First-principles data

optB88-vdW//rev-vdW-DF2 run on Mo(NH3)(CO) adsorbed on Mo/N-terminated β-Mo2N(001) (remark: the same calculation in rev-vdW-DF2 missed its lab check) finished: formation energy (against Mo(s), CH4(g), H2O(g), NH3(g) and H2(g)) = 1.04 eV
DD-PBE0 run on one added water molecule (whole or as two hydroxyls) in amorphous In-Zn oxide (In:Zn = 1:5), at a site beside a void where it rests at charge 0 as two hydroxyls, with O bonded to Zn at 2.05 Å, Zn at 2.06 Å, Zn at 2.21 Å, and O bonded to Zn at 1.95 Å, Zn at 2.01 Å, Zn at 2.05 Å, Fermi level at the conduction band minimum, against water vapour (remark: a learned potential made the glass; not checked against measurements, and a related check on crystals missed; without dispersion; one site in one model; includes a lasting rearrangement of the glass) finished: formation energy (charge 0) = -0.04 eV
HSE06 (relaxed in HSE06) run on F on O's site in amorphous In-Ga-Zn oxide (In:Ga:Zn = 3:1:1), at an O site originally bonded to Ga at 1.86 Å, Zn at 2.06 Å, In at 2.34 Å, In at 2.48 Å, Fermi level at the conduction band minimum, against ½F2 and ½O2 (remark: a learned potential made the glass; not checked against measurements; one site in one model) finished: formation energy (charge +1) = -1.65 eV, formation energy (charge -1) = 0.65 eV
r2SCAN+rVV10//rev-vdW-DF2 run on Co(CH3CH(CH2)CH3)Cl adsorbed on Al/Co-terminated CoAl(110) (remark: the same calculation in rev-vdW-DF2 missed its lab check; the energy of spin polarization is rev-vdW-DF2's; the program warned about an electronic state; the slab's lower magnetic state isn't used) finished: formation energy (against Co(s), CH4(g), HCl(g) and H2(g)) = 2.10 eV
RPBE//rev-vdW-DF2 run on atomic H adsorbed on Ru(10-15) precovered with 2.4 (Cp) per nm², 1.69 nm² cell (remark: the same calculation in rev-vdW-DF2 missed its lab check on clean surfaces; the search may have missed a lower arrangement of the layer) finished: formation energy (against H2(g)) = -0.40 eV
RPBE//rev-vdW-DF2 run on Ir(cyclo[C(CH2)CHCHCHCH]) adsorbed on Ir(111) (remark: the same calculation in rev-vdW-DF2 missed its lab check) finished: formation energy (against Ir(s), CH4(g) and H2(g)) = 7.58 eV
DD-PBE0 run on O_i in a-In-Ga-Zn-O (In:Ga:Zn = 3:2:1), at a site where it rests at charge 0 as a peroxide ion, with O bonded to In at 2.11 Å, In at 2.34 Å, In at 2.56 Å, and O bonded to In at 2.17 Å, In at 2.26 Å, In at 2.31 Å, Fermi level at the conduction band minimum, against ½O2 (remark: a learned potential made the glass; not checked against measurements, and a related check on crystals missed; a single hole may be bound too weakly; one site in one model; includes a lasting rearrangement of the glass) finished: formation energy (charge -1) = 0.13 eV
rev-vdW-DF2 run on CHC(CH)NCH adsorbed on Si-terminated CoSi2(111) (remark: this method missed its lab check) finished: formation energy (against CH4(g), NH3(g) and H2(g)) = 5.92 eV
HISS run on an interstitial O2 molecule in amorphous In-Ga-Zn oxide (In:Ga:Zn = 5:1:6), at a site beside a void where it rests at charge 0 as a triplet O2 molecule, with O bonded to Zn at 2.33 Å, and O bonded to In at 2.56 Å, Fermi level at the conduction band minimum, against O2 gas (remark: a learned potential made the glass; not checked against measurements, and a related check on crystals missed; without dispersion; one site in one model; includes a lasting rearrangement of the glass) finished: formation energy (charge -1) = 0.34 eV
optB88-vdW//rev-vdW-DF2 run on CF₃C(O)₂CHC(O)CFO(ads) on Cu(111) (remark: the same calculation in rev-vdW-DF2 missed its lab check) finished: formation energy (against H2O(g), CH4(g), HF(g) and H2(g)) = 9.37 eV
HSE06 hybrid DFT run on a Si vacancy near the interface of Si4O5N2 on Si(001), 3.3 Å into the Si from interface 2, at a site bonded to 4 Si, Fermi level at the VBM of Si, against Si (remark: one site in one model; includes a wider rearrangement of the stack; not converged with the cell's size; not checked against measurements) finished: formation energy (charge +2) = 2.79 eV
HSE06 hybrid DFT run on near-interface oxygen vacancy in a-Al₂O₃/a-InGaZnO₄, site with 2 Al and 1 In neighbors in amorphous Al₂O₃, 2.0 Å away from interface 1, electron chemical potential at the a-InGaZnO₄ VBM, with respect to O₂ molecules (remark: one site in one model; not checked against measurements) finished: formation energy (charge +1) = 2.35 eV, formation energy (charge 0) = 4.72 eV
rev-vdW-DF2 run on CHCHC* on Al/Sc-terminated Al₃Sc(111) (remark: this method missed its lab check) finished: formation energy (against CH4(g) and H2(g)) = 3.59 eV
optB88-vdW//rev-vdW-DF2 run on adsorbed MoBr₂ on tetragonal MoSi₂(112) (Si termination, 12.1 O/nm² preadsorbed), periodic surface cell of 1.24 square nanometres (remark: the same calculation in rev-vdW-DF2 missed its lab check on clean surfaces; the surface itself rearranges; a bond is so stretched that an adsorbate may be little more than its pieces; the layer has a lower arrangement that the search missed; may include a further rebuilding of the surface) finished: formation energy (against Mo(s), HBr(g) and H2(g)) = -1.36 eV, change in adsorption energy from the clean surface (positive if weaker) = 1.79 eV
r2SCAN+rVV10//rev-vdW-DF2 run on surface-bound Ru(C₂H₅)F₄ on aluminum-terminated RuAl(100) (remark: the same calculation in rev-vdW-DF2 missed its lab check) finished: formation energy (against Ru(s), CH4(g), HF(g) and H2(g)) = -3.82 eV
HSE06 (relaxed in HSE06) run on Cl on O's site in amorphous In2O3, at an O site originally bonded to In at 2.10 Å, In at 2.18 Å, In at 2.21 Å, In at 2.22 Å, Fermi level at the conduction band minimum, against ½Cl2 and ½O2 (remark: a learned potential made the glass; not checked against measurements; one site in one model) finished: formation energy (charge +1) = 1.18 eV